According to DFT (PBE), tetragonal NaBa₂LaTi₄O₁₂ (space group P4̄2m, no. 111) (lattice fixed to that of NaPb₂LaTi₄O₁₂) has a mean distance to the nearest neighbour of 2.114 Å and a mean distance from the Ba site to its first shell of neighbours of 2.975 Å.

At the MACE-MPA-0 (machine-learned potential) level, trigonal Ag₂BiAsSnS₆ (space group P312, no. 149) shows a volume of 22.5 Å³ per atom.

According to PET-OMAD-S (machine-learned potential), cubic RbSrLaTeO₆ (space group F4̄3m, no. 216) (under biaxial strain of +0.8% in the (111) plane) (remark: doubtful: the cells may differ in a second way, such as a distortion that only some of them made, so their differences needn't come from the stated change) has a volume of 16.2 Å³ per atom.

According to DFT (PBE), rhombohedral MgCdZn₃O₅ (space group R3m, no. 160) has a calculated band gap of 0.43 eV.

At the DFT (PBEsol) level, tetragonal Ti₄IrAg₃ (space group P4/mmm, no. 123) (lattice fixed to that of Ti₄IrCu₃) shows a density of states within about 0.2 eV of the Fermi level of 1.137 states/eV per atom.

According to SevenNet-0 (machine-learned potential), Sn2Si3Ge5 (space group Imm2) (+3% uniaxial strain along [010]) has a volume of 24.8 Å³ per atom.

At the vdW-DF2 level, RbKCa2F6 (space group Fm-3m) shows a volume of 18.5 Å³ per atom.

Experimentally, HfAl3 (I4/mmm) has a band gap of 0 eV (metallic, no gap). At the DFT (PBE) level, L12 hafnium trialuminide (space group Pm3̄m, no. 221) shows a calculated band gap of 0.00 eV.